Computed values

amorphous SiO2 with 4.1 OH/nm², reaction [C4H9O3P]H* + HfCp2Me2 → [C4H9O3P]Hf(C5H5)2Me* + CH4 (HfCp2Me2 = bis(cyclopentadienyl)dimethylhafnium) at a full inhibitor layer of butylphosphonic acid (bound by BuPO3H2 + OH* → PC4H10O3* + H2O; 3.4 per nm²), less one molecule per cell,, 1.45 nm² cell / HSE06-D3(BJ)//r²SCAN+rVV10 (remark: not checked against measurements; one patch of a glass that a learned potential made; the slab has a lower form) / transition-state energy referenced to the reactants at infinite separation -0.17 eV / energy barrier with respect to the adsorbed state 0.74 eV / adsorbed-product state energy with respect to the isolated reactants -2.90 eV / overall energy change of reaction from isolated reactants to isolated products -2.61 eV
hexagonal La2O3 in P-3m1, Nb_La / HSE06 / r_min(Nb–O), charge state q = -2 1.90 Å / Nb off-site displacement, q = -2 0.70 Å
4H-SiC in P63mc, Se on C's site, on the hexagonal site of C, net spin 1 μB at charge +1 and 0 μB at charge 0 / r2SCAN (remark: this method missed its lab check) / ε(+/0) − Ev 2.33 eV / Ec − ε(+/0) 0.28 eV
beta-Si3N4 in P63/m, P_Si, charge -2, spin 1/2, about C1 symmetry, nucleus: Si with 4 N at 1.72 to 1.74 Å, 5.18 Å from the atom with the most spin / DD-PBE0 on HSE06 geometries (remark: this charge is never the stable one) / spin density integrated over the atom's Voronoi cell 0.001 electrons
amorphous ZrSiO4, reaction Zr-O + H2O → Zr-OH + H-O of one molecule with one Zr-O bond, at one 2.09 Å bond picked for a low transition state, with the attacked Zr bonded to 5 O, and the leaving O to 3 Zr at angles of 98° and 149° to the bond / PBE0-D3(BJ) on r²SCAN+rVV10 geometries (remark: not checked against measurements; a learned potential made the glass; other bonds change too; the search is unsure in glasses with a metal) / relative energy ΔE of the reactant complex (free gas + empty glass = 0) -1.27 eV
2-cation-layer free-standing (001) slab of α-PbO2-structured TiO2 (Pbcn), indexed on a 4.5 × 5.5 × 4.9 Å cell, bare / HSE06 on r²SCAN+rVV10 geometries (remark: not checked against measurements; these methods wrongly put other TiO2 phases below rutile) / ΔE_bulk of the parent crystal vs. rutile (P42/mnm) -6.7 meV per cation
interstitial H near the interfaces of Hf0.5Zr0.5O2 on an interfacial SiO2 layer on Si(001), 1.6 Å into the amorphous SiO2 from interface 1, the upper (001) face of Si against SiO2, bonded to 1 Si at charge +1, bonded to 1 Si at charge -1, Fermi level at the VBM of Si, against H2 molecules / r2SCAN (remark: one site in one model; probably a metastable form; not converged with the cell's size; not checked against measurements) / ΔHf (q = +1) 0.88 eV
Ru(0001) surface with a 1/4 ML p(2×2) oxygen adlayer in hcp hollow sites, C atom (bonded to 3 H and C; 1.6 Å above the adsorbate-free surface's top heavy atom) of intact adsorbed C2H6, coverage 0.99 per nm² / r²SCAN ΔSCF on r²SCAN+rVV10 geometries (remark: not checked against measurements) / C 1s core-electron binding energy shift (ΔCEBE) from C attached to 3 H and another C in an isolated C2H6 molecule, with the adsorbate-free slab's work function added -1.41 eV / C 1s core-level shift in the initial-state approximation (referenced to C bonded to 3 H and C in gas-phase C2H6, with the pre-adsorption work function added) 1.41 eV / ΔBE_final-state(C 1s) relative to C bonded to 3 H and C in C2H6(g) after adding Φ of the adsorbate-free surface -2.82 eV
single N-for-O substitution in a low-density model of amorphous InGaZnO4 at 4.75 g/cm³, charge -1, as a nitride ion, with N bonded to Zn at 1.89 Å, Zn at 1.94 Å, Zn at 1.95 Å, In at 2.04 Å / r2SCAN (remark: a learned potential made the glass) / harmonic wavenumber of the highest localised defect vibration (host immobilised) 718 cm^-1 / atoms-in-molecules (AIM) charge on that nitrogen atom -1.50 e
amorphous HfO2 with 6.7 OH/nm², tetrakis(dimethylamido)hafnium adsorbed on a full inhibitor layer of pivalic acid (bound by tBuCOOH + OH* → C5H9O2* + H2O; 3.3 per nm²), 1.19 nm² cell, gas at 10 Pa / transition-state theory on r²SCAN+rVV10 (remark: not checked against measurements; one patch of a glass that a learned potential made; with estimated vibrations) / log10 of the equilibrium fractional coverage by the intact molecule at 250 °C, ignoring reactions -10.0
freestanding (011)-oriented Hf0.5Zr0.5O2 thin film 10 cation layers thick, cut from the ferroelectric orthorhombic Pca2_1 phase, polar axis c, Hf and Zr in alternate planes, bare / r²SCAN+rVV10 (remark: not checked against measurements; it may have no barrier to the lower form; only metastable) / distance between cation planes 7 and 8, counting from the positively polarised side 1.714 Å / distance between cation planes 8 and 9, counting from the positively polarised side 1.959 Å / distance between cation planes 9 and 10, counting from the positively polarised side 1.506 Å
isolated system of one neutral helium atom and one neutral cadmium atom, lowest electronic state found / scalar-relativistic r²SCAN / HOMO eigenvalue at an interatomic distance of 0.3 Å -3.93 eV / HOMO eigenvalue at an interatomic distance of 0.35 Å -3.85 eV / HOMO eigenvalue at an interatomic distance of 0.4 Å -3.87 eV / HOMO eigenvalue at an interatomic distance of 0.45 Å -3.88 eV / HOMO eigenvalue at an interatomic distance of 0.5 Å -3.87 eV / HOMO eigenvalue at an interatomic distance of 0.6 Å -3.84 eV
gaseous Zn(Me-amd)⁻, singlet, rearranged, anion of: (N,N'-dimethylacetamidinato)zinc / ωB97X-D3(BJ) / minimum Zn-N distance 2.181 Å
cubic Mg1 O1 in Fm-3m, Li_i / HSE06 (remark: a lower state may be missing; this method missed its lab check) / most positive thermodynamically stable charge state 1 e / minimum stable charge q_min 0.00 e
amorphous phase of In-Ga-Zn-O with 1:1:4 cation stoichiometry, O atom (bonded to 1 Ga and 2 Zn; 3.06 Å from the defect) at an O vacancy holding one H (charge -1; as H on metal; the missing O was bonded to 4 Zn; nearest metals Zn at 1.5 Å, Zn at 1.7 Å, In at 2.1 Å, Zn at 2.7 Å and Zn at 3.3 Å) / HSE06 on r²SCAN geometries (remark: such values missed their lab check; a learned potential made the glass; it may ionize in a larger cell; metals trap two of the electrons, and in HSE06 such forms are almost never as stable as charge +1) / C_Q (e²qQ/h) of ¹⁷O 5.24 MHz
splitting of surface-bound HCOOH into surface-bound COOH and one H adatom on Mo(110) with C6H5C2H5 preadsorbed at an areal density of 1.7 nm⁻², 1.75 nm² cell, PhEt: ethylbenzene / r²SCAN+rVV10//rev-vdW-DF2 (remark: not checked against measurements; the search may have missed a lower arrangement of the layer) / reaction energy relative to isolated adsorbed species, without coadsorbate interactions -0.59 eV
polar orthorhombic ZrO2 (space group 29) with cation-site Mg at 3.12% and compensating O vacancies on 1.56% of the O sublattice, (001) film at 0% biaxial strain, one quasi-random Zr31MgO63 cell, lowest unconstrained path found for polarization reversal in 32 formula units / HSE06 on r²SCAN+rVV10 geometries (remark: not checked against measurements; the path passes a structure below both polar states) / energy barrier for polarization reversal 33.1 meV per formula unit
Si(100)-(2×1):OH,H with one OH and one H per dimer and the OH groups aligned along one side of the row, reaction O-H* + Hf(NEtMe)4 → O-Hf(NEtMe)3* + HNEtMe (first ligand exchange), 1.18 nm² cell / r²SCAN+rVV10 / ΔE_ZPE of the overall reaction, from separated reactants to separated products 0.05 eV
the gas-phase reaction V(NtBu)H3 → V(NtBu)H2 + H / CCSD(T)//PBE0-D3(BJ) (remark: not checked against measurements) / bond dissociation enthalpy at 298 K 239.4 kJ mol⁻¹
amorphous phase of In-Ga-Zn-O with 1:2:1 cation stoichiometry, O atom (of a hydroxyl; neighbours Zn at 1.92 Å (which has 4 O), Zn at 1.99 Å (5 O); H at 0.964 Å; 0.96 Å from the defect) at interstitial H (charge +1; as a hydroxyl; nearest metals Zn at 2.4 Å, Zn at 2.5 Å, Zn at 2.7 Å, Ga at 3.1 Å and Ga at 3.1 Å) / LAK ΔSCF on r²SCAN geometries (remark: a learned potential made the glass; without the cell's charged background, about 0.2 eV higher per unit of positive charge) / O 1s XPS binding energy shift vs. the mean over O atoms in the defect-free film 1.46 eV
zirconium atom replacing molybdenum in a free-standing 2H-MoS2 monolayer / dielectric-dependent range-separated hybrid r²SCAN (remark: such values missed their lab check) / ε(-/2-) − Ev 2.12 eV / Ec − ε(-/2-) 0.63 eV / (-1/-2) charge transition level relative to the vacuum level -4.53 eV
S substituting for Mo at the coincidence interface of tetragonal MoSi2(110) with N-terminated TiN(111), one solute atom per 0.71 nm², matched at 4:9 surface cells, rotated by 0.1°, TiN strained by 0.9% and 0.6% / r2SCAN (remark: not checked against measurements; an idealized interface, with no sites tried inside the TiN; the solute relaxes over 1 Å off that site) / impurity segregation energy at the most favourable site with respect to a substitutional lattice site in bulk MoSi2 (negative = exothermic) -5.22 eV
interstitial O at the asymmetric 52.2° grain boundary (3 -4 0)/(2 -11 10) (Σ75) in CsCl-type NiAl, site ranked 2 of 141 from the most stable by a learned potential, 0.81 solute atoms per nm² / r2SCAN (remark: not checked against measurements; may depend on the cell's size) / energy of segregation from the most favourable site in bulk NiAl (negative if exothermic) -1.94 eV
rutile TiO2/SnO2 (001) superlattice, 2 and 1 cation planes in turn, stress-free, space group P21/c, the ideal rutile cell's axes a ≤ b, single domain at 0 K and fixed strain / r²SCAN+rVV10 with PBEsol's Born charges and ε∞ (remark: this method missed its lab check; the rutile cell can't hold a distortion that may lower it; undoped rutile TiO2 comes out much too soft) / orientationally averaged static dielectric constant 54.3 / static permittivity ε⊥ perpendicular to the layers 46.6 / a-axis static dielectric constant 55.6 / static permittivity in the b direction 60.6 / c-axis static κ 46.6